DFT results

| Compound | System | Method | Remark | Shift of the top interface's electron barrier from the unmodified interface's [eV] |
|---|---|---|---|---|
| short-circuited Mo(110)/wurtzite Al₀.₆₇Sc₀.₃₃N(0001)/Mo(110) capacitor | 8 cation planes thick, ordered alloy with zigzag chains of the rarer cation, bcc Mo strained to fit the film, abrupt single-domain model, with Ta in place of the metal of the electrode's first plane at its top interface, polarized away from the top interface | RPBE on r2SCAN+rVV10 geometries | not checked against measurements | -0.27 |
| short-circuited W(110)/Hf₀.₅Zr₀.₅O₂(001)/W(110) capacitor with a polar Pca2_1 film | 8 cation planes thick, ordered alloy, bcc W strained to fit the film, abrupt single-domain model, polarization counted from cubic fluorite, with Ta in place of the metal of the electrode's first plane at its top interface, polarized toward the top interface | RPBE on r2SCAN+rVV10 geometries | not checked against measurements | -0.56 |